Calculated properties

## KBrF4 (I4/mcm, No. 140)
r2SCAN+U results
degree of elongation of the equilibrium particle shape: 1.371
flatness of the equilibrium crystal habit: 1
Wulff area ratio A_{hkl}/A_total for the dominant form: 58 %
mean specific surface energy of the Wulff polyhedron: 0.18 J m-2
E_f of a 5 nm nanoparticle: -1.731 eV per atom
Wadell sphericity of the Wulff polyhedron: 0.89

## NiPt2Ge (Fmmm, No. 69)
DFT-r2SCAN results
degree of elongation of the equilibrium particle shape: 1.04
flatness of the equilibrium crystal habit: 1.05
Wulff area ratio A_{hkl}/A_total for the dominant form: 46 %
mean specific surface energy of the Wulff polyhedron: 1.569 J m-2
E_f of a 5 nm nanoparticle: -0.145 eV per atom
Wadell sphericity of the Wulff polyhedron: 0.95

## Ru2AlO6 (P321, No. 150)
DFT-r2SCAN results
degree of elongation of the equilibrium particle shape: 1
flatness of the equilibrium crystal habit: 1.04
mean specific surface energy of the Wulff polyhedron: 1.51 J m-2
E_f of a 5 nm nanoparticle: -1.583 eV per atom
Wadell sphericity of the Wulff polyhedron: 0.94
A({0001})/A_total from the Wulff construction: 0.3 %

## ZnHf3N (Cmcm, No. 63)
r2SCAN+rVV10 results
degree of elongation of the equilibrium particle shape: 1.01
flatness of the equilibrium crystal habit: 1.05
Wulff area ratio A_{hkl}/A_total for the dominant form: 28 %
mean specific surface energy of the Wulff polyhedron: 2.394 J m-2
E_f of a 5 nm nanoparticle: -0.712 eV per atom
Wadell sphericity of the Wulff polyhedron: 0.95

## CuGd3O6 (P-1, No. 2)
r2SCAN+rVV10 results
degree of elongation of the equilibrium particle shape: 1.04
flatness of the equilibrium crystal habit: 1.19
Wulff area ratio A_{hkl}/A_total for the dominant form: 31 %
mean specific surface energy of the Wulff polyhedron: 1.312 J m-2
E_f of a 5 nm nanoparticle: -2.878 eV per atom

## AgC2S2O6F6 (P-1)
r2SCAN+rVV10 results
degree of elongation of the equilibrium particle shape: 1.41
flatness of the equilibrium crystal habit: 1.97
Wulff area ratio A_{hkl}/A_total for the dominant form: 49 %
mean specific surface energy of the Wulff polyhedron: 0.14 J m-2
E_f of a 5 nm nanoparticle: -1.366 eV per atom

## anti-Th3P4-type Nd4Sb3
r2SCAN+rVV10 results
degree of elongation of the equilibrium particle shape: 1
flatness of the equilibrium crystal habit: 1
mean specific surface energy of the Wulff polyhedron: 1.11 J m-2
E_f of a 5 nm nanoparticle: -1.020 eV per atom
Wadell sphericity of the Wulff polyhedron: 0.99
A({100})/A_total from the Wulff construction: 8.4 %

## ZnBa2S3 (Pnma, No. 62)
r2SCAN+rVV10 results
degree of elongation of the equilibrium particle shape: 1.14
flatness of the equilibrium crystal habit: 1
Wulff area ratio A_{hkl}/A_total for the dominant form: 37 %
E_f of a 5 nm nanoparticle: -1.847 eV per atom
Wadell sphericity of the Wulff polyhedron: 0.92